{"formula": "Ru₃Si(110) slab", "sg": "P4/mmm", "xc": "r2SCAN", "surface energy [J/m²]": 2.49}
{"formula": "Zr₃Bi(112) slab", "sg": "I4̄", "xc": "r2SCAN", "surface energy [J/m²]": 1.39}
{"formula": "wurtz-stannite Cu₂HgSiS₄(230) slab", "xc": "r²SCAN+rVV10", "remark": "perhaps lowered by a distortion", "surface energy [J/m²]": 0.48}
{"formula": "chalcopyrite magnesium silicon arsenide(103) slab", "sg": "I4̄2d", "xc": "r²SCAN+rVV10", "surface energy [J/m²]": 0.97}
{"formula": "orthorhombic nickel germanide(011) slab", "case": "nonmagnetic calculation", "xc": "r²SCAN+rVV10", "surface energy [J/m²]": 1.60}
{"formula": "Sc₄In₂O₉(011̄2) slab", "sg": "P3̄c1", "xc": "r2SCAN", "surface energy [J/m²]": 1.33}
{"formula": "Cu₂CdGeTe₄(102) slab", "sg": "I4̄2m", "xc": "r²SCAN+rVV10", "surface energy [J/m²]": 0.50}
{"formula": "LiNb₁₀O₁₈(111̄) slab", "sg": "P2₁/c", "xc": "r2SCAN", "surface energy [J/m²]": 1.23}
{"formula": "HfNb₅(110) slab", "sg": "Cmmm", "xc": "r2SCAN", "surface energy [J/m²]": 2.22}
{"formula": "Pt5B2", "sg": "C2/m", "case": "(001) surface", "xc": "r2SCAN", "surface energy [J/m²]": 1.23}
{"formula": "Hg₆Tl(001) slab", "sg": "P4/mmm", "xc": "r2SCAN", "surface energy [J/m²]": 0.25}
{"formula": "CuHg2Te3", "sg": "Imm2", "case": "(011) surface", "xc": "r²SCAN+rVV10", "surface energy [J/m²]": 0.35}
{"formula": "Cu₂HfGa(213̄0) slab", "sg": "P6₃/mmc", "xc": "PBEsol", "surface energy [J/m²]": 2.08}
{"formula": "TaZn2", "sg": "P63/mmc", "case": "(20-23) surface", "xc": "r2SCAN", "surface energy [J/m²]": 2.37}
{"formula": "ZnAl₅O₈(100) slab", "sg": "F4̄3m", "xc": "PBEsol", "remark": "perhaps lowered by a distortion", "surface energy [J/m²]": 0.53}
{"formula": "LaGaTeO₆(101̄1) slab", "sg": "P312", "xc": "r2SCAN", "remark": "may be polar", "surface energy [J/m²]": 1.28}